Computed values

Q: What does r2SCAN+rVV10 give for the (105) surface of NbMn2 (space group I4/mmm)?
A: The surface energy γ is 2.4 J/m².

Q: What does r²SCAN give for rhombohedral Eu₃Cu₂Se₄ (space group R-3m, rhombohedral)?
A: The ρ is 6.91 g/cm³, the formation energy ΔE_cp relative to the most competing phases is 63 meV/atom, the cohesive energy is 4.29 eV atom⁻¹ and the electronic density of states at the Fermi level N(E_F) is 0.13 per eV per atom.

Task: estimate the r²SCAN result for HfMo2O6 (space group R32).
Answer: average volume per atom 13 Å³ per atom

Q: What does r²SCAN give for Li4InO2 (space group C2/m)?
A: The average volume per atom is 11 Å³ per atom.